DFT results

Co(CO)3(NO) adsorbed on the bare (0001) facet of Co (coverage 1.19 per nm², intact) was studied in rev-vdW-DF2, where its shortest N_ads–Co_surf bond distance equals 1.79 angstrom.